## Mo [Im-3m], free-standing (111) slab, 2.28 nm thick,, 25 ML thick
r²SCAN results
relaxed d_1,2 (top layer = 1): 0.719 Å
relaxed d_2,3 (top layer = 1): 0.713 Å
relaxed d_3,4 (top layer = 1): 1.022 Å

## amorphous InGaZnO_x (In/Ga/Zn molar ratio 5/1/6), O atom (neighbours Ga at 1.92 Å (which has 5 O), In at 2.25 Å (5 O), In at 2.27 Å (5 O), In at 2.43 Å (6 O), In at 2.51 Å (6 O); 2.55 Å from the defect) at interstitial H (charge -1; as H on metal; nearest metals In at 2.1 Å, In at 2.2 Å, In at 2.2 Å, In at 2.9 Å and Zn at 2.9 Å)
r²SCAN results
remark: such values missed their lab check; a learned potential made the glass; usually not the lowest form at this charge; the sign means little, as η is near 1
¹⁷O C_Q: 1.94 MHz
quadrupolar asymmetry parameter η<sub>Q</sub>: 0.97

## non-crystalline In-Zn oxide of metal composition In:Zn = 1:3, O atom (bonded to 1 In and 3 Zn; 2.92 Å from the defect) at an O vacancy holding two H (charge +2; as one H on metal and a hydroxyl; the missing O was bonded to 3 In and 1 Zn; nearest metals Zn at 2.1 Å, In at 2.1 Å, In at 2.2 Å, In at 2.7 Å and Zn at 2.8 Å)
r²SCAN results
remark: not checked against measurements; a learned potential made the glass; without the cell's charged background, about 0.2 eV higher per unit of positive charge; with the core hole its sign may differ
initial-state oxygen 1s core-electron binding energy minus its mean value in the film without defects: 0.09 eV
initial-state O 1s core-level binding energy shift relative to the same atom in the defect-free structure: -0.05 eV

## amorphous Si3N4 with 4.3 NH2 and 4.3 NH per nm², reaction [CHO2]* + MoCl5 → Cl* + [CHO2]MoCl4 at a full inhibitor layer of HCOOH (bound by HCOOH + NH2* → CHO2* + NH3; 4.3 per nm²), less one molecule per cell,, 1.16 nm² cell
r2SCAN+rVV10 results
remark: not checked against measurements; an unconfirmed saddle; its edge-sharing tetrahedra may be unusually reactive; one patch of a glass that a learned potential made; the slab has a lower form
transition-state energy relative to the separated reactants: 0.51 eV
activation barrier relative to the adsorbed state: 1.78 eV

## a-InGaZnO<sub>4</sub> model prepared by cooling at 270 K/ps, H atom (neighbours Zn at 1.72 Å (which has 3 O), In at 1.91 Å (5 O); nearest O at 2.80 and 2.87 Å) at an O vacancy holding one H (charge -1; as H on metal; the missing O was bonded to 2 In and 2 Zn; nearest metals Zn at 1.9 Å, In at 2.0 Å, In at 2.5 Å, Zn at 2.8 Å and In at 3.5 Å)
r²SCAN results
remark: such values missed their lab check, which had only other elements; a learned potential made the glass; metals trap two of the electrons, and in HSE06 such forms are almost never as stable as charge +1; includes a lasting rearrangement of the glass
²H quadrupolar coupling constant (C_Q): 0.042 MHz
quadrupolar asymmetry parameter η<sub>Q</sub>: 0.73

## missing O atom near the interface of a GeO<sub>2</sub> film on Ge(001), 0.6 Å into the amorphous GeO2 from interface 1, total charge 0, reaction: Ge-Ge + H2 → Ge-H + H-Ge
HSE results
remark: one path at one site in one model; the bonds that change differ from those named; may include a change elsewhere in the stack; not checked against measurements
ΔE<sub>IS</sub> vs. neutral site + H<sub>2</sub>(g): 0.26 eV
energy of the transition state with respect to the neutral site plus free H<sub>2</sub>: 1.33 eV
final-state energy relative to the isolated neutral site and gas-phase H<sub>2</sub>: -0.54 eV

## extra potassium atom in organosilicate glass (SiCOH) with one methyl group per three Si, defect charge +1, energetically preferred site of each cell, arithmetic mean over cells
r²SCAN results
remark: the glass is a bond-switching model
Bader partial charge of potassium: 0.92 e
total spin magnetic moment: 0 Bohr magnetons

## 3C-GaP, As incorporated on the Ga sublattice (As<sub>Ga</sub>), charge state +2
HSE results
As–P distance to the 4 nearest P neighbors: 2.35 Å
stretching force constant between arsenic and each of its 4 nearest phosphorus atoms: 6.5 eV/Å²

## Ru(0001)-p(2×2)-O (θ = 1/4, hcp sites), surface Ru atom (bonded to H and 9 Ru; 1.2 Å below the adsorbate-free surface's top heavy atom; one of 2 alike) beside reacted GaEt3 (split into C4H10Ga (on Ru) and C2H5 (on Ru)), 0.99 nm⁻² coverage
RPBE ΔSCF on r2SCAN+rVV10 geometries results
remark: its lab check passed, but had no case like this; other products may be lower
binding energy of the Ru 3d5/2 photoemission line (zero at the Fermi level, calibrated using one measured line): 279.59 eV
Ru 3d5/2 binding energy shift relative to the substrate peak: -0.40 eV

## reaction of F⁻ with the Si(SiH<sub>3</sub>)<sub>3</sub>–Cl cluster model of halogen-etched Si that breaks the Si–Cl bond in water, 1 further explicit water, etchant at 1 mol/L, associative path
LC-ωPBE-D3(BJ)/SMD//B3LYP-D4 results
remark: this method missed its lab check; with so few waters the separated reactants lie too high, so the etchant seems too reactive
Gibbs free energy of association of the separated reactants into the reactant complex at 25 °C: 26.7 kJ/mol
ΔG(separated reactants → intermediate adduct) at 25 °C: -52.0 kJ/mol
ΔG of the product complex vs. separated reactants (25 °C): -58.1 kJ/mol

## alpha-quartz O<sub>2</sub>Si [P3<sub>2</sub>21], Hf-vacancy pair (Hf<sub>Si</sub>–V<sub>O</sub>), charge +1, spin 1/2, about C1 symmetry, nucleus: Si with 3 O at 1.58 to 1.59 Å, with the most spin
PBEsol on HSE06 geometries results
remark: this charge is never the stable one
spin density integrated over the atom's Voronoi cell: 0.409 electrons

## cyclo[CCCHCHCH] adsorbed on Si-terminated CoSi2(111)
rev-vdW-DF2 results
q<sub>Bader</sub>(ads): -1.75 e
ΔΦ upon adsorption (1 adsorbate per 1.12 nm²): -0.40 eV
highest adsorbate normal-mode frequency (harmonic approximation): 3129 cm⁻¹

## gaseous In(vinyl)Cl2
PBE0-D3(BJ) results
molecular dipole moment: 3.72 D
HOMO level: -8.55 eV
theoretical ΔE<sub>HOMO</sub>-LUMO: 6.57 eV
E<sub>ZPVE</sub>: 115.1 kJ/mol
standard molar entropy S°_m(298 K): 375 J/(mol K)
harmonic vibrational frequency of the most intense IR band: 369 cm⁻¹

## θ-CuAl<sub>2</sub> symmetric tilt grain boundary (101)[010] with substitutional Cu on Al sites, segregant areal density 4.34 nm^-2
LAK + Landauer transport results
remark: the same calculation in r2SCAN missed its lab check on pure metals' clean boundaries; a lower structure of the clean boundary exists; may not be converged
solute contribution to the specific grain boundary resistance: -0.050 fΩ m²
RA product: 0.627 fΩ m²
electron reflection coefficient R (mean): 37.5 %
Landauer conductance per unit cross-sectional area: 0.5983 ×10¹⁵ S/m²

## TS2 for Ga–As bond cleavage in Ga(OH)<sub>2</sub>(H<sub>2</sub>O)-AsH<sub>2</sub> (GaAs cluster model) by aqueous OH⁻, 2 further explicit waters, etchant at 1 mol/L, hydrolysis; at this point: H transfer
B3LYP-D4/C-PCM results
distance between the central Ga and the leaving As: 3.939 Å
magnitude of the imaginary frequency ν‡: 1192 cm⁻¹

## SiO<sub>2</sub>/Si<sub>3</sub>N<sub>4</sub>, N atom (bonded to 3 Si at 1.73 to 1.79 Å; 4.9 Å from the defect's centre; 3.1 Å into the amorphous Si3N4 from the interface) at an O vacancy (charge 0; 0.4 Å into the amorphous Si3N4 from the interface) in a stack
HSE06 ΔSCF results
remark: atoms' shifts narrowly missed their lab check; one small model of the interface
N 1s binding energy shift relative to the average inside the defect-free amorphous Si<sub>3</sub>N<sub>4</sub>: 0.25 eV

## amorphous InGaZnO_x (In/Ga/Zn molar ratio 1/1/2), Zn atom (bonded to 4 O; 2.33 Å from the defect) at interstitial H (charge -1; as H on metal; nearest metals Ga at 1.6 Å, Zn at 1.9 Å, Zn at 2.3 Å, In at 3.0 Å and Zn at 3.2 Å)
r²SCAN results
remark: such values missed their lab check; a learned potential made the glass; usually not the lowest form at this charge; includes a lasting rearrangement of the glass
⁶⁷Zn quadrupole coupling C_Q (eQV_zz/h): 27.6 MHz
quadrupolar asymmetry parameter η<sub>Q</sub>: 0.19

## bixbyite In<sub>2</sub>O<sub>3</sub>, Rh incorporated on the In sublattice (Rh<sub>In</sub>), minimum-energy configuration at every charge state
HSE results
remark: the supercell may bias an open shell's anisotropy; not checked against measurements
minimum dE_f/dε over defect orientations for biaxial tensile strain in the (001) plane, q = +2, E<sub>F</sub> at the VBM: 15 meV/%
biaxial strain coefficient of the defect formation energy ((001) plane, tensile positive), highest value over all orientations, charge state +2, Fermi energy at the valence-band edge: 62 meV/%
minimum ∂E<sub>form</sub>/∂ε over orientations, uniaxial tension along [110] with lateral relaxation, charge state +2, Fermi level at E<sub>v</sub>: -6 meV/%
upper limit over orientations of the formation energy vs. tensile strain slope, uniaxial stress along [110], charge +2, Fermi energy at the valence band edge: 48 meV/%

## amorphous In-Ga-Zn oxide (In:Ga:Zn = 1:3:6), Zn atom (bonded to 4 O; to 5 O without the defect; 2.31 Å from the defect) at an O vacancy (charge 0; the missing O was bonded to 2 Ga and 1 Zn; nearest metals Ga at 1.3 Å, Ga at 1.7 Å, Zn at 2.3 Å, Ga at 3.1 Å and Zn at 3.1 Å)
r²SCAN results
remark: such values missed their lab check; a learned potential made the glass
⁶⁷Zn quadrupole coupling C_Q (eQV_zz/h): 22.8 MHz
quadrupolar asymmetry parameter η<sub>Q</sub>: 0.51

## 2H-WSe<sub>2</sub> (space group P63/mmc) doped with 2.0×10²¹ cm⁻³ niobium occupying 12.5% of the tungsten sites, bulk layered structure, periodically repeated neutral impurities, r2SCAN+rVV10 lattice of the pure host, spin-orbit coupling not included
r2SCAN on r2SCAN+rVV10 geometries results
remark: not checked against measurements; the sampled k-points may miss some valleys
Fermi energy below the valence band edge for jellium doping of the pure host to the same hole density: 0.461 eV

## Zn(NiPr<sub>2</sub>) + H⁻ channel of DEA to gaseous ZnH(NiPr<sub>2</sub>)
B2GP-PLYP-D3(BJ)//ωB97X-D3(BJ) results
remark: not checked against measurements
thermodynamic threshold (T = 0 K): 2.91 eV

## cleavage of the CHF–CH<sub>3</sub> bond in gas-phase CH<sub>3</sub>CHF, parent molecule: 1-fluoroethyl radical
B2GP-PLYP-D3(BJ)//ωB97X-D3(BJ) results
remark: not checked against measurements
0 K bond dissociation energy: 3.83 eV

## dication [Zn(C<sub>3</sub>H<sub>4</sub>N<sub>2</sub>)(H<sub>2</sub>O)<sub>5</sub>]²⁺ in water, octahedral, singlet, ligand bound by 1 ring N, protonated at ring N; ligand, in any protonation state: imidazole
B3LYP-D4/C-PCM with 12 explicit outer waters results
average Zn–N(ring) bond length: 2.079 Å
average Zn–O distance to the coordinated water molecules: 2.172 Å
count of donated hydrogen bonds to outer-sphere water: 10
number of HOH···solute hydrogen bonds from the outer waters: 3

## the reaction Al(C2H5)2I* → Al(C2H5)I* + C2H5* on Al-terminated Al3Ta(110)
r2SCAN+rVV10//rev-vdW-DF2 results
remark: the same calculation in rev-vdW-DF2 missed its lab check; no saddle was found on the path; the top lies below the separated reactants or products
activation energy along the proposed path, from the adsorbed reactant: 0.04 eV
maximum energy along the proposed reaction path, relative to the gas-phase reactant: -1.90 eV